Simulation summary

orthorhombic LaGaOSe₂ [Pca2₁]
functional: r²SCAN+rVV10
formation energy: -2.08 eV/atom

HfZr3N4 [Pm-3m]
functional: r2SCAN
formation energy: -1.93 eV/atom

Mg3HgZn12Te16 [I-4m2]
functional: HSEsol
volume: 29.2 Å³/atom

tetragonal HfPd₂ [I4/mmm], (110) facet
functional: r2SCAN
adsorption energy of whole H2O in r2SCAN: -1.04 eV

cubic LiWRu₂ [Fm3̄m]
functional: r2SCAN
density: 12.07 g/cm³
energy above competing phases: -22 meV/atom
cohesive energy: 5.59 eV/atom
states at Fermi level: 0.67 per eV per atom

hexagonal Ba₃ZrTi₂O₉ [P6₃/mmc]
functional: r2SCAN
formation energy: -3.46 eV/atom

Cu32Hg15SnO64 [I-4]
functional: r²SCAN+U
remark: the magnetic order is undecided
magnetic moment: 0.01 μB/atom

orthorhombic perovskite GdGaO₃, O interstitial (Oᵢ)
functional: r2SCAN
binding energy of one added O atom: -1.96 eV
volume that one added O atom takes up: 11.1 Å³
change of the cell's net moment with one O atom added: 0.00 μB

cubic ZnBe₃Se₄ [P4̄3m]
functional: r²SCAN+rVV10
formation energy: -0.89 eV/atom

hexagonal BaPd₃Tl₂ [P6mm]
functional: r2SCAN
bulk modulus: 79 GPa

cubic La₃YO₆ [Ia3̄]
functional: r2SCAN
density-of-states mass of the electrons: 0.66 mₑ
density-of-states mass of the holes: 1.62 mₑ
electrons' least distance to the next band, among the states near their edge: 0.72 eV
electron mass in the lightest direction: 0.69 mₑ
electron mass in the heaviest direction: 0.69 mₑ
distance from the electrons' edge to the other spin's: 0.00 eV

MgZn2As2 [P-3m1]
functional: r²SCAN+rVV10
shear modulus: 37 GPa
Young's modulus: 96 GPa